Computed values

When the reaction Ti(NMe2)4 → Ti(NMe2)3* + NMe2* (dissociative adsorption) on clean monoclinic ZrO2(-111) (simulation box cross-sectional area: 1.33 nm2) is calculated with r²SCAN+rVV10 (remark: charges from the smooth valence density), the Bader charge of the reacting Zr atom at the transition state is 2.65 e, the Bader charge of the reacting O atom at the transition state is -1.25 e, the Bader charge of the reacting Ti atom at the transition state is 2.08 e and the Bader charge of the reacting N atom at the transition state is -1.26 e.

We ran r²SCAN+rVV10 on the reaction O-Zr(NEtMe)3* + H2O + H2O → O-Zr(NEtMe)2(OH)* + HNEtMe + H2O (co-reactant's ligand exchange; following O-H* + Zr(NEtMe)4 → O-Zr(NEtMe)3* + HNEtMe; the grafted Zr is bonded to one O and one OH of the surface) on α-cristobalite SiO2(101) with 4.9 single silanols per nm² (1.63 nm² cell) (remark: other bonds change too; charges from the smooth valence density) and found that its Bader charge of the reacting Zr atom at the transition state is 2.52 e and its Bader charge of the reacting N atom at the transition state is -1.24 e.

We ran r²SCAN+rVV10 on the reaction N-Zr(NMe2)3* + NH3 + NH3 → N-Zr(NH2)(NMe2)2* + HNMe2 + NH3 (co-reactant's ligand exchange; following N-H* + Zr(NMe2)4 → N-Zr(NMe2)3* + HNMe2; the grafted Zr is bonded to one NH and one NH2 of the surface) on (0001) face of β-Si3N4 bearing 6.0 NH2 and 6.0 NH per 100 Å² (simulation box cross-sectional area: 1.50 nm2) (remark: charges from the smooth valence density) and found that its Bader charge of the reacting Zr atom at the transition state is 2.42 e.